Task: estimate the r2SCAN meta-GGA result for LiRuB (P4/nmm) (no spin).
Answer: calculated density 5.13 g/cm^3, E<sub>coh</sub> 4.94 eV atom⁻¹ and density of states at the Fermi energy 0.28 per eV per atom

Task: estimate the r²SCAN+rVV10 result for LiNbN<sub>2</sub> (Pc).
Answer: calculated density 4.75 g/cm^3 and E<sub>coh</sub> 5.61 eV atom⁻¹

Q: What does r²SCAN+U give for barium monoferrite (I-4)?
A: The calculated density is 4.30 g/cm^3 and the E<sub>hull</sub> (compound itself excluded from the hull) is 57 meV per atom.
In experiments on BaFe2O4 (hexagonal, P63/mmc), the density is 4.78 g/cm³ (298 K, X-ray).

Q: What does DFT (PBE) give for AuSc₄Te₂ (I4/mcm, no. 140)?
A: The calculated density is 6.13 g/cm^3, the E<sub>coh</sub> is 4.29 eV atom⁻¹ and the density of states at the Fermi energy is 0.98 per eV per atom.